Computed values

AgCaF5 (C2/c) (no spin) was studied in r²SCAN, where its atomic volume equals 15.4 Å³/atom. SrAlGeH (P3m1) was studied in GGA-PBE, where its magnetization M equals 0.00 μ_B/atom. Within a test of r²SCAN+U's magnetic order (no splitting calculated), Ca3CoRhO6 (C2/c) is found to have a HSE06-calculated average altermagnetic (AM) splitting of opposite-spin bands of 0.000 eV. Within r²SCAN+rVV10, YFe$_{2}$O$_{4}$ (R$\bar{3}$m) is found to have a largest local moment of 3.54 μB, a saturation magnetization of 0.00 T and an abs((N_↑ − N_↓)/(N_↑ + N_↓)) at E$_{F}$ of 0.0 %. MgBe2Se3 (Cmc21) was studied in HSE06, where its computed E$_{g}$ (direct) equals 4.43 eV. Within r²SCAN, Hf2Si2SeS (P4/nmm) is found to have a mass density of 8.30 g/cm3, an energy relative to the most stable decomposition products of 13 meV atom⁻¹, a cohesive energy per atom of 5.76 eV per atom and a DOS at E$_{F}$ of 0.10 per eV per atom. CsHgSeF (C2/m) was studied in HSE06, where its atomic volume equals 36.6 Å³/atom. SrCdSb$_{2}$ (Pnma) was studied in r²SCAN+rVV10, where its formation energy from the elements equals -0.70 eV per atom. Within r²SCAN, YOs2B2 (I4/mmm) is found to have a mass density of 10.80 g/cm3, a cohesive energy per atom of 7.00 eV per atom and a DOS at E$_{F}$ of 0.45 per eV per atom. Ba$_{2}$InO$_{2}$N (Cmc2$_{1}$) was studied in r²SCAN+rVV10, where its mass density equals 5.60 g/cm3, its energy relative to the most stable decomposition products equals 164 meV atom⁻¹ and its cohesive energy per atom equals 4.71 eV per atom. K4Cr5Se7S3 (Cm) was studied in r²SCAN (remark: the magnetic order is undecided), where its magnetization M equals 0.74 μ_B/atom. Ba2Mn2Sb2O (P63/mmc) was studied in r²SCAN, where its mass density equals 5.54 g/cm3, its energy relative to the most stable decomposition products equals -45 meV atom⁻¹ and its cohesive energy per atom equals 4.02 eV per atom. pseudo-hollandite RbCr$_{5}$Se$_{8}$ was studied in r²SCAN fit to orders, mean field, where its mean-field Curie temperature from energy mapping equals 283 K. Within r²SCAN, Y$_{3}$MnN (Pm$\bar{3}$m) is found to have an atomic volume of 22.5 Å³/atom. Within r²SCAN+U, CaMnO$_{2}$ (P2$_{1}$/m) is found to have a mass density of 4.29 g/cm3 and an energy relative to the most stable decomposition products of 21 meV atom⁻¹. K$_{2}$Te$_{7}$ (R$\bar{3}$c) was studied in r²SCAN+rVV10, where its mass density equals 4.87 g/cm3, its energy relative to the most stable decomposition products equals 57 meV atom⁻¹ and its cohesive energy per atom equals 2.58 eV per atom.